Simulation summary

Compound  Space group  Method  V/N [Å³/atom]
CdO6Rb2SSe  R-3m  DFT-PBE  18